Calculated properties

Within DFT-r2SCAN, Mg2Ge3O8 [C2/m] is found to have a r2SCAN-BTE κl ∥ a at room temperature of 14.44 W/(m·K), a κph(300 K) parallel to b from the Peierls–Boltzmann equation at the r²SCAN level of 18.50 W/(m·K), a κph ∥ c (300 K, BTE, r2SCAN) of 24.26 W/(m·K), a phonon MFP at 50% of cumulative κL at room temperature from the Boltzmann transport equation with r2SCAN of 82.4 nm, a Tr(κL)/3 of the isotopically pure material at room temperature (BTE, r2SCAN functional) of 19.46 W/(m·K) and a four-phonon scattering fraction for heat-carrying modes at room temperature from the Boltzmann transport equation with r2SCAN of 2.5 %.
Zn3ScGaO6 [R3m] was studied in DFT-r2SCAN, where its shear modulus equals 58 GPa and its modulus of elasticity equals 156 GPa.